Relaxed structures from a DFT study of S on As's site next to a vacancy of Ga in GaAs (F-43m)

They can include metastable forms, forms that only their symmetry keeps from distorting, and reference structures, such as a clean host or a free molecule. Many lattices were held, and may come from another functional. Learned potentials proposed many of the starting structures, and made any amorphous part.

A supercell with the defect (107 As, 107 Ga and 1 S atoms, charge -1, net moment 1 μB), relaxed in HSE06:
215
Lattice="0 0 -17.0037 17.0042 0 0 0 -17.0043 0" pbc="T T T"
Ga 5.682 -16.999 -16.998
Ga 2.843 -14.151 -16.995
As 1.438 -15.578 -15.581
As 7.096 -15.584 -15.581
As 12.763 -15.597 -15.599
As 9.925 -12.755 -15.589
As 15.59 -12.762 -15.595
As 4.261 -12.742 -15.576
As 1.418 -9.921 -15.585
As 7.089 -9.912 -15.587
As 12.757 -9.918 -15.592
As 4.245 -7.081 -15.593
As 9.927 -7.076 -15.593
As 15.595 -7.075 -15.603
As 1.399 -4.232 -15.637
As 7.08 -4.248 -15.593
As 12.798 -4.238 -15.637
As 4.258 -1.4 -15.58
As 9.93 -1.419 -15.596
As 15.625 -1.432 -15.642
Ga 2.84 -17 -14.156
Ga 0.001 -14.171 -14.169
Ga 5.673 -14.17 -14.165
Ga 11.347 -14.177 -14.177
Ga 2.833 -11.332 -14.163
Ga 8.506 -11.335 -14.172
Ga 14.174 -11.339 -14.176
Ga 0 -8.493 -14.18
Ga 5.666 -8.493 -14.172
Ga 11.34 -8.499 -14.175
Ga 8.503 -5.664 -14.176
Ga 14.177 -5.663 -14.19
Ga 2.824 -5.643 -14.201
Ga 0.006 -2.835 -14.184
Ga 5.668 -2.836 -14.169
Ga 11.365 -2.837 -14.198
Ga 8.513 -0.006 -14.171
Ga 14.199 -0.014 -14.207
As 9.925 -15.589 -12.754
As 15.592 -15.599 -12.761
As 12.757 -12.756 -12.756
As 9.921 -9.917 -12.755
As 15.59 -9.917 -12.758
As 1.418 -7.07 -12.768
As 7.085 -7.08 -12.753
As 12.757 -7.078 -12.762
As 4.245 -4.249 -12.758
As 9.93 -4.247 -12.766
As 15.591 -4.249 -12.762
As 1.416 -1.419 -12.753
As 7.086 -1.417 -12.752
As 12.773 -1.419 -12.772
As 4.256 -15.585 -12.742
As 1.419 -12.755 -12.748
As 7.089 -12.75 -12.749
As 4.251 -9.91 -12.749
Ga 2.83 -14.176 -11.324
Ga 8.504 -14.174 -11.334
Ga 14.172 -14.18 -11.341
Ga 5.666 -11.335 -11.332
Ga 11.338 -11.338 -11.338
Ga 17.002 -11.335 -11.333
Ga 2.829 -8.49 -11.336
Ga 8.502 -8.5 -11.336
Ga 14.173 -8.498 -11.34
Ga 0 -5.664 -11.337
Ga 5.662 -5.664 -11.335
Ga 11.34 -5.664 -11.339
Ga 2.829 -2.837 -11.331
Ga 8.505 -2.834 -11.333
Ga 14.177 -2.834 -11.336
Ga 5.667 -0.006 -11.325
Ga 11.346 -0.007 -11.343
Ga 17.002 -0.009 -11.329
As 1.414 -15.596 -9.91
As 7.083 -15.589 -9.913
As 12.755 -15.593 -9.921
As 4.249 -12.755 -9.911
As 9.919 -12.753 -9.919
As 15.589 -12.762 -9.921
As 1.416 -9.915 -9.915
As 7.083 -9.917 -9.918
As 12.753 -9.917 -9.923
As 4.245 -7.076 -9.911
As 9.918 -7.081 -9.921
As 15.585 -7.081 -9.919
As 12.756 -4.251 -9.918
As 1.411 -4.249 -9.913
As 7.072 -4.246 -9.908
As 4.24 -1.42 -9.908
As 9.923 -1.42 -9.916
As 15.587 -1.422 -9.91
Ga 5.661 -14.178 -8.491
Ga 11.335 -14.177 -8.503
Ga 16.997 -14.185 -8.489
Ga 2.828 -11.342 -8.491
Ga 8.5 -11.338 -8.5
Ga 14.169 -11.342 -8.508
Ga 5.663 -8.499 -8.499
Ga 11.337 -8.499 -8.502
Ga 17.001 -8.494 -8.492
Ga 2.823 -5.663 -8.484
Ga 8.499 -5.664 -8.498
Ga 14.18 -5.656 -8.487
Ga 5.639 -2.837 -8.473
Ga 11.348 -2.831 -8.49
Ga 16.997 -2.844 -8.475
Ga 2.812 -0.02 -8.476
Ga 8.495 -0.007 -8.492
Ga 14.168 -0.002 -8.488
As 4.238 -15.598 -7.075
As 9.917 -15.593 -7.083
As 15.59 -15.599 -7.071
As 1.416 -12.771 -7.071
As 7.082 -12.756 -7.082
As 12.749 -12.754 -7.09
As 4.247 -9.918 -7.081
As 9.915 -9.918 -7.085
As 15.584 -9.928 -7.089
As 1.405 -7.073 -7.068
As 7.076 -7.078 -7.081
As 12.752 -7.086 -7.086
As 9.919 -4.251 -7.083
As 15.574 -4.246 -7.058
As 1.385 -1.414 -7.051
As 7.066 -1.419 -7.066
As 12.768 -1.429 -7.07
As 4.202 -4.237 -7.038
Ga 8.497 -14.18 -5.666
Ga 14.164 -14.18 -5.674
Ga 5.661 -11.339 -5.664
Ga 11.33 -11.342 -5.669
Ga 17.002 -11.343 -5.665
Ga 2.827 -8.494 -5.665
Ga 8.498 -8.498 -5.666
Ga 14.169 -8.508 -5.67
Ga 5.648 -5.663 -5.662
Ga 11.351 -5.657 -5.659
Ga 8.502 -2.834 -5.661
Ga 11.35 -0.002 -5.671
Ga 2.816 -14.206 -5.637
Ga 0.016 -5.629 -5.616
Ga 2.712 -2.865 -5.576
Ga 14.246 -2.751 -5.592
Ga 16.889 -0.087 -5.59
Ga 5.631 -0.014 -5.639
As 15.587 -12.763 -4.252
As 1.414 -9.92 -4.252
As 12.749 -9.928 -4.254
As 9.919 -7.082 -4.253
As 15.576 -7.095 -4.263
As 12.778 -4.245 -4.264
As 9.928 -1.421 -4.251
As 1.383 -15.638 -4.234
As 7.076 -15.599 -4.246
As 12.767 -15.599 -4.249
As 4.244 -12.761 -4.249
As 9.917 -12.762 -4.249
As 7.08 -9.917 -4.249
As 4.235 -7.075 -4.243
As 7.076 -4.249 -4.248
As 4.196 -1.433 -4.213
As 1.238 -4.175 -4.091
As 15.763 -1.614 -4.074
Ga 2.759 -5.636 -2.881
Ga 14.247 -0.086 -2.95
Ga 0.004 -14.182 -2.831
Ga 5.669 -14.171 -2.834
Ga 11.348 -14.184 -2.842
Ga 2.832 -11.335 -2.835
Ga 8.505 -11.335 -2.836
Ga 14.173 -11.343 -2.837
Ga 5.658 -8.494 -2.834
Ga 11.345 -8.495 -2.838
Ga 16.999 -8.494 -2.839
Ga 8.501 -5.664 -2.834
Ga 14.22 -5.63 -2.821
Ga 5.654 -2.835 -2.828
Ga 11.362 -2.844 -2.842
Ga 2.812 -0.001 -2.766
Ga 8.508 -0.009 -2.837
As 15.741 -4.178 -1.593
As 15.604 -15.637 -1.45
As 12.787 -1.413 -1.451
As 4.257 -15.578 -1.396
As 9.928 -15.595 -1.421
As 1.417 -12.752 -1.417
As 7.089 -12.755 -1.415
As 12.767 -12.771 -1.418
As 4.252 -9.921 -1.416
As 9.924 -9.916 -1.419
As 15.586 -9.921 -1.421
As 1.418 -7.09 -1.417
As 7.07 -7.07 -1.416
As 12.77 -7.073 -1.43
As 4.201 -4.232 -1.435
As 9.925 -4.249 -1.423
S 1.476 -1.358 -1.357
As 7.084 -1.419 -1.418
Ga 16.96 -5.637 -0.076
Ga 14.259 -2.863 -0.121
Ga 8.514 -14.175 -0.004
Ga 14.201 -14.206 -0.018
Ga 0 -11.335 -0.002
Ga 5.675 -11.332 -0.001
Ga 11.347 -11.342 -0.006
Ga 2.827 -8.503 -0.007
Ga 8.502 -8.49 -0.005
Ga 14.173 -8.494 -0.007
Ga 11.354 -5.662 -0.011
Ga 5.637 -5.643 -0.01
Ga 2.822 -2.769 -0.013
Ga 8.507 -2.837 -0.005
Ga 0.067 0.001 -0.021
Ga 11.361 -0.019 -0.022
